transition-state theory on r2SCAN+rVV10 (no better than guessing on published processes) run on bare Ru(0001) versus amorphous Si3N4 with 4.3 NH2 and 4.3 NH per nm², initial uptake of bis(ethylcyclopentadienyl)ruthenium after the inhibitor 1-hexyne (100 Pa; a full layer wherever it stays), precursor at 10 Pa (remark: this method missed its lab check on sticking probabilities; first steps on ideal surfaces, not a film's selectivity; one patch of a glass that a learned potential made; the slab has a lower form; this approach missed its lab check on selectivity; uptake on Ru(0001) is rough; uptake on Si3N4 is rough) finished: log10 of the ratio of the uptake rate on Ru(0001) to that on Si₃N₄ at 150 °C = -38.4, log10 of the ratio of the uptake rate on Ru(0001) to that on Si₃N₄ at 250 °C = -31.1, log10 of the ratio of the uptake rate on Ru(0001) to that on Si₃N₄ at 350 °C = -26.1